YTaN2 (P6_3/mmc) (keeping the ScTaN2 lattice) was studied in TM, where its calculated band gap equals 0.0 eV.